Formula; Symmetry; Case; Theory; Remark; Result
gaseous pentaethoxotantalum (Ta(OEt)5); -; "C atom (bonded to 3 H and C; one of 5 alike), free molecule"; r2SCAN+rVV10; -; "bond length d(C-H) 1.09 Å; bond length d(C-C) 1.51 Å"
two-atom system of uncharged Se and Bi in free space; -; lowest electronic state found, classical scattering, repulsive part of the potential, vs. center-of-mass energy; scalar-relativistic LDA; not checked against measurements; "transport cross-section σtr at E = 100 eV 5.24 Å²; transport cross-section σtr at E = 300 eV 3.38 Å²; transport cross-section σtr at E = 1000 eV 1.93 Å²; transport cross-section σtr at E = 3000 eV 1.05 Å²"
an isolated pair of neutral F and Sc atoms; -; lowest electronic state found, relative to the separate atoms; scalar-relativistic LDA; not checked against measurements; "energy relative to the separated atoms at R = 0.125 Å 9510.3 eV; energy relative to the separated atoms at R = 0.15 Å 6962.8 eV; energy relative to the separated atoms at R = 0.2 Å 4033.2 eV; energy relative to the separated atoms at R = 0.25 Å 2513.0 eV; energy relative to the separated atoms at R = 0.3 Å 1668.5 eV; energy relative to the separated atoms at R = 0.35 Å 1171.3 eV"
gas-phase reaction [NbBr5]2 → 2 NbBr5; -; -; ωB97M-V//PBE0-D3(BJ); not checked against measurements; "enthalpy change of dissociation at 298 K 53.7 kJ/mol; ΔG (298 K, 1 bar) -4 kJ/mol; ΔG (500 K, 1 bar) -47 kJ/mol; ΔG (700 K, 1 bar) -90 kJ/mol"
Al silicate Al-O scission by HF2⁻ (Al(OH)2(H2O)-OSi(OH)3 cluster, aqueous phase); -; with 3 extra explicit water molecules and 1 M etchant, route where the new group first attaches to the metal; LC-ωPBE-D3(BJ)/SMD//B3LYP-D4; "this method missed its lab check; includes the metal's uptake of water; the metal may hold too few waters; forms with a further bridge, which can be much lower, were left out"; "IM3 free energy (ΔG) measured from the separate reactants at 25 °C with a new group other than water attached to the metal before bond cleavage -36.5 kJ/mol; product-complex free energy at 25 °C, referenced to the free reactants -55.5 kJ/mol"
two-atom system of uncharged Be and Cu in free space; -; lowest-lying state found, unrestricted orbitals; scalar-relativistic PBE0; unlike r2SCAN's; number of unpaired electrons (nα − nβ) at r = 0.6 Å 1
amorphous In-Ga-Zn oxide (In:Ga:Zn = 2:2:1); -; "O atom (bonded to 2 Ga and 1 Zn; 2.37 Å from the defect) at interstitial H (charge +1; as a hydroxyl; nearest metals Ga at 2.5 Å, In at 2.7 Å, Ga at 2.8 Å, Zn at 2.8 Å and In at 2.9 Å)"; LAK on r2SCAN geometries; "such values missed their lab check; a learned potential made the glass"; ¹⁷O NMR quadrupolar coupling parameter C_Q 4.69 MHz
free-standing (111) slab of polar orthorhombic (Pca21) ZrO2 with 5 cation layers; -; polar axis [001], (1×2) surface cell of 92 Å² with 3 × (F⁻ adsorbed on the P+ surface, F substituted for O on the P− surface); one-shot HSE06 on r2SCAN+rVV10 orbitals and geometries; "not checked against measurements; the k-mesh can miss a band edge"; "ionization potential E_vac − E_VBM at the positively polarized surface 7.70 eV; IP (P⁻ surface) 7.32 eV; Eea (positively polarised face) 2.49 eV; electron affinity of the negative polar surface 2.11 eV; calculated VBM–CBM gap (counting any surface states) 5.21 eV"
aqueous cleavage of the Si-O bond of Si(CH3)3-OSiH3 (a cluster model of a low-k organosilicate) by water (helped by acetic acid); -; reactants plus 3 explicit H2O, etchant conc. 1 M, direct non-adduct route; r2SCAN-D4/SMD//B3LYP-D4; "this method missed its lab check; the change with temperature is unreliable"; lg(k/s⁻¹) per bond from Eyring theory at 80 °C and c(etchant) = 1 mol/L -3.8
amorphous SiO2 with 4.1 OH per nm²; -; "reaction O-H* + Hf(NMe2)4 → O-Hf(NMe2)3* + HNMe2 (Hf(NMe2)4 = tetrakis(dimethylamido)hafnium) at a full inhibitor layer of acetic acid (bound by AcOH + OH* → C2H3O2* + H2O; 3.4 per nm²), less one molecule per cell,, 1.45 nm² cell"; ωB97M-V//r2SCAN+rVV10; "not checked against measurements; from a constrained structure, not a true saddle; one patch of a glass that a learned potential made; the slab has a lower form"; "saddle-point energy relative to the isolated reactants -0.86 eV; activation barrier relative to the adsorbed state 0.21 eV"
polar orthorhombic (Pca21) ZrO2 with Be on 9.38% of the cation sites and compensating vacancies on 4.69% of the O sites; -; stress-free, one quasi-random Zr29Be3O61 cell; hybrid DFT (HSE06); a more distorted form of the stress-free polar phase is lower; "mean static k value at fixed strain 22.3; clamped static relative permittivity along a (long axis) 20.8; εb at fixed strain (static) 21.9; static relative permittivity εr along the polar c-axis at constant strain 24.3"
ligand substitution [Hf(OH)2(H2O)6]²⁺ + C2H2O4 ⇄ [Hf(C2O4)(H2O)6]²⁺ + 2 H2O in aqueous medium; -; ligand, in any protonation state: oxalate; r2SCAN-D4/SMD//B3LYP-D4 with 12 explicit outer waters; not checked against measurements, and ωB97M-V/SMD's mean absolute error on binding constants is 1.8 log units; log K at 25 °C 11.9
Ta3N5; Cmcm; interstitial C; r2SCAN with HSE06 band edges; "a lower state may be missing; such peaks were too low in GaN"; luminescence peak if a centre of charge -2 captures a hole radiatively 1.08 eV
aluminum nitride; -; iron-on-aluminum substitution, lowest-energy configuration for each charge state; DFT (r2SCAN); not checked against measurements; "relaxation volume for q = -1, EF at the VBM 4.6 Å^3; charge-state -1 relaxation volume, Fermi level pinned to the conduction band edge -2.1 Å^3; ∂E^f/∂ε_biax, (001) plane, tensile ε > 0, q = -1, EF = VBM -196 meV/%; formation energy change per unit tensile strain under [100] uniaxial stress, q = -1, EF at the valence band maximum -70 meV/%"
indium arsenide; No. 216; (111) ISF, ε∥ = +2% (biaxial, in-plane, tension positive), repeat distance 49 Å; DFT (r2SCAN); not checked against measurements; "calculated BGN 0.167 eV; valence-band offset relative to the perfect crystal (positive when the edge is higher) 0.155 eV; conduction band offset relative to the perfect crystal (positive upward) -0.011 eV"
conversion of adsorbed CH3N(C)CH2CN(CH2)CH3 and adsorbed oxygen into adsorbed CH3N(C)CH2CN(CH)CH3 and adsorbed OH on Ni(111); -; -; rev-vdW-DF2; not checked against measurements; surface reaction energy ΔE, each adsorbate in its own cell 0.16 eV
amorphous In-Ga-O with In:Ga = 3:1; -; "O atom (bonded to 3 In; 1.68 Å from the defect) at an O vacancy holding two H (charge +2; as one H on metal and a hydroxyl; the missing O was bonded to 1 In and 2 Ga; nearest metals In at 1.8 Å, Ga at 1.8 Å, Ga at 2.7 Å, Ga at 2.9 Å and Ga at 3.5 Å)"; HSE06 on r2SCAN geometries; "such values missed their lab check; a learned potential made the glass"; ¹⁷O NMR quadrupolar coupling parameter C_Q 5.04 MHz
V_O near the Al2O3/4H-SiC(0001) interface; -; 2.2 Å into the amorphous Al2O3 from interface 2, the C face, (000-1), of 4H-SiC against Al2O3, at a site bonded to 3 Al, Fermi level at the VBM of 4H-SiC, against O2 molecules; hybrid DFT (HSE06); "one site in one model; includes a wider rearrangement of the stack; not checked against measurements"; formation energy, charge state +1 4.25 eV
amorphous HfO2 with 6.7 OH groups/nm²; -; Al atom (bonded to 3 C, and to O of the surface) of intact adsorbed AlEt3, adsorbate coverage of 0.84 per nm²; PBEsol ΔSCF on r2SCAN+rVV10 geometries; "its lab check passed, but had no case like this; one small patch, and a learned potential made the glass; its calibration, in a metal, may not carry over"; Al 2p3/2 XPS binding energy referred to the vacuum level of the surface before adsorption and calibrated to a single measured peak 76.16 eV
amorphous In-Ga-O with In:Ga = 1:1; -; "O atom (of a hydroxyl; neighbours Ga at 1.87 Å (which has 4 O), Ga at 2.22 Å (4 O), In at 2.36 Å (6 O); H at 0.987 Å; 0.99 Å from the defect) at interstitial H (charge -1; as a hydroxyl; nearest metals Ga at 2.4 Å, Ga at 2.5 Å, In at 2.7 Å, In at 2.7 Å and Ga at 2.7 Å)"; DFT (r2SCAN); "such values missed their lab check; a learned potential made the glass; metals trap two of the electrons, and in HSE06 such forms are almost never as stable as charge +1; includes a lasting rearrangement of the glass"; "¹⁷O NMR quadrupolar coupling parameter C_Q -4.97 MHz; electric field gradient asymmetry parameter 0.34"
AsGaIn≡As• centre near the interface of Al2O3 on As-terminated In0.5Ga0.5As(001); -; in the In0.5Ga0.5As layer, 1.3 Å from its lower arsenic-terminated (001) boundary with Al2O3 (interface 2); TASK; "one site in one model; shallow levels aren't counted"; defect charge q stable over the whole In0.5Ga0.5As bandgap -1 e
reactant complex of the gas-phase reaction HfCp2Cl2 + cyclo[OSiH2OSiH2OSiH2] → Hf(OSiH2OSiH2OSiH2Cl)Cp2Cl; -; "singlet; second reactant: a molecular model of a siloxane ring of three Si; surface modeled: silica"; r2SCAN-D4//ωB97X-D3(BJ); not checked against measurements; enthalpy relative to the separated reactants at 298 K -21.4 kJ/mol
H in-diffusion at Al-terminated RuAl(100); -; from the most stable adsorbed state of H to its most stable absorbed state at depth ≤ 2.15 Å, at 1.4 atoms/nm²; BEEF-vdW on rescaled rev-vdW-DF2 geometries; not checked against measurements; energy barrier for the entire pathway, neglecting zero-point vibrational energy 1.44 eV
two-atom system of uncharged Ca and Zn in free space; -; lowest electronic state found, relative to the separated-atom limit; scalar-relativistic CCSD(T); not checked against measurements; "energy relative to the separated atoms at R = 0.6 Å 589.3 eV; energy relative to the separated atoms at R = 0.7 Å 336.3 eV; energy relative to the separated atoms at R = 0.8 Å 206.9 eV; energy relative to the separated atoms at R = 0.9 Å 133.9 eV; energy relative to the separated atoms at R = 1 Å 88.77 eV; energy relative to the separated atoms at R = 1.1 Å 59.46 eV"
reaction of HF with SiH(SiH3)(OSiH3)2 in water to give SiHF(OSiH3)2 and SiH4; -; solutes in molecular (undissociated) form, 1 M in pure water, implicit solvation only; DLPNO-CCSD(T)/CBS//B3LYP-D4 plus ωB97M-V/SMD solvation; "checked against only a few measurements; the continuum hydrates HF too weakly"; Gibbs free energy of reaction at 25 °C -162.9 kJ/mol
a-InGaZnO4 model prepared by cooling at 3 K/ps; -; "Zn atom (bonded to 4 O and 1 H; to 4 O without the defect; 2.18 Å from the defect) at an O vacancy holding one H (charge -1; as H on metal; the missing O was bonded to 1 In, 1 Ga and 2 Zn; nearest metals Ga at 1.2 Å, Ga at 1.7 Å, Ga at 2.8 Å, Zn at 3.0 Å and In at 3.3 Å)"; DFT (r2SCAN); "such values missed their lab check; a learned potential made the glass; it may ionize in a larger cell; metals trap two of the electrons, and in HSE06 such forms are almost never as stable as charge +1"; "⁶⁷Zn quadrupolar coupling constant C_Q -35.8 MHz; electric field gradient asymmetry parameter 0.10"
the gas-phase dissociation CH2ClCH2Cl⁺ → CH2ClCH2 + Cl⁺; -; parent molecule: 1,2-dichloroethane; ωB97M-V//ωB97X-D3(BJ); not checked against measurements; dissociation energy at 0 K 6.02 eV
clean W(110); -; "reaction [C2H5S]* + HfCl4 → Cl* + [C2H5S]HfCl3 at a full inhibitor layer of ethanethiol (bound by EtSH → C2H5S* + ½ H2; 6.1 per nm²), in-plane cell area 1.48 nm²"; rev-vdW-DF2//r2SCAN+rVV10; "not checked against measurements; from a constrained structure, not a true saddle; the top may be a constrained point on the way into the layer"; saddle-point energy relative to the isolated reactants 1.85 eV
an isolated pair of neutral Sr and Te atoms; -; lowest electronic state found, head-on collision, by centre-of-mass energy; scalar-relativistic Hartree-Fock; not checked against measurements; "minimum interatomic separation R_min in a collision at 1 eV 2.337 Å; minimum interatomic separation R_min in a collision at 3 eV 2.195 Å; minimum interatomic separation R_min in a collision at 10 eV 1.932 Å; minimum interatomic separation R_min in a collision at 30 eV 1.613 Å; minimum interatomic separation R_min in a collision at 100 eV 1.258 Å; minimum interatomic separation R_min in a collision at 300 eV 0.960 Å"
O-vacancy defect near the interface of an amorphous HfO2 film on amorphous In3GaZn2O8; -; at a depth of 2.8 Å in amorphous In3GaZn2O8 from interface 2, with 3 In and 1 Zn nearest neighbors; hybrid DFT (HSE06); one site in one model; "net spin moment, q = +2 0.00 Bohr magnetons; shortest In-In distance across the vacancy in charge state +2 3.50 Å"
gas-phase reaction MoOBr4 + NH3 → MoOBr3(NH2) + HBr; -; -; transition-state theory on ωB97M-V; "not checked against measurements; the program warned about an electronic state; the barrier from the reactants' complex may be much higher"; "log10 of the pseudo-first-order rate constant in s⁻¹ at 100 Pa of co-reactant and 200 °C -3.4; log10 of the pseudo-first-order rate constant in s⁻¹ at 100 Pa of co-reactant and 300 °C -2.4; log10 of the pseudo-first-order rate constant in s⁻¹ at 100 Pa of co-reactant and 400 °C -1.7"
SiGe (F-43m) with Pb on 3.12% of the Ge sites (7.3×10²⁰ cm⁻³); -; ordered alloy, periodic array of neutral dopants, at the undoped r2SCAN lattice, no spin-orbit coupling; HSE06 on r2SCAN geometries; not checked against measurements; "dopant-induced VB edge shift (host-core reference) 0.048 eV; VBM spectral weight 97 %; Pb character of the VBM 3.5 %; shift of the conduction band minimum on doping, referenced to the host atomic cores -0.002 eV; Bloch spectral weight of the CB edge 99 %; CBM weight on Pb 2.2 %"